Computed values

SevenNet-l3i5+D3(BJ) (machine-learned potential) run on InSbS₄ (P2/m) finished: atomic volume = 22 Å³ per atom
PBEsol+SOC run on ReFeB2 (Amm2) finished: DOS within ~0.2 eV of EF = 0.639 states/eV per atom, largest on-site spin moment = 1.498 μB, largest single-atom μ_orb (magnitude) = 0.040 μB